Computed values

When LuCuSn in P63/mmc is calculated with r2SCAN (remark: metallic, and in good metals electrons carry most of the heat), the B/G is 1.77, the longitudinal sound velocity vL is 3.94 km s⁻¹, the transverse elastic wave velocity vt is 2.24 km s⁻¹, the average sound velocity is 2.49 km s⁻¹, the Debye temperature θD is 271 K and the minimum lattice thermal conductivity κ_min is 0.63 W/mK.